CuAgIn<sub>2</sub>S<sub>2</sub>Se<sub>2</sub> (P1, #1) | WC (remark: doubtful: it includes the strain energy of another functional's geometry) | energy of mixing from AgInSSe and CuInSSe in the Cc structure 3.299 meV/atom